First-principles data

With r2SCAN meta-GGA, we obtain for an In atom (bonded to 5 O; 3.33 Å from the defect) at an O vacancy (charge +2; the missing O was bonded to 3 In; nearest metals In at 2.0 Å, In at 2.3 Å, Zn at 3.3 Å, In at 3.3 Å and In at 3.6 Å) in amorphous InZnO_x (In/Zn = 2/1) (remark: not checked against measurements; a learned potential made the glass; the structure isn't a minimum in HSE06; includes a lasting rearrangement of the glass; without the cell's charged background, about 0.2 eV higher per unit of positive charge; with the core hole its sign may differ) an initial-state ΔBE(In 1s) vs. the In mean in the defect-free film of -0.12 eV and an initial-state chemical shift of the In 1s XPS binding energy from the same atom's defect-free value of 0.02 eV.
Calculations on an In atom (bonded to 5 O; 2.43 Å from the defect) at interstitial H (charge -1; as a hydroxyl; nearest metals In at 2.4 Å, Ga at 2.5 Å, In at 2.5 Å, In at 2.6 Å and Zn at 2.7 Å) in amorphous oxide with a metal composition of In:Ga:Zn = 4:1:1 with r2SCAN meta-GGA (remark: not checked against measurements; a learned potential made the glass; it may ionize in a larger cell; metals trap two of the electrons, and in HSE06 such forms are almost never as stable as charge +1; includes a lasting rearrangement of the glass; without the cell's charged background, about 0.2 eV higher per unit of positive charge; with the core hole its sign may differ) yield an initial-state ΔBE(In 1s) vs. the In mean in the defect-free film of 0.30 eV and an initial-state chemical shift of the In 1s XPS binding energy from the same atom's defect-free value of 0.23 eV.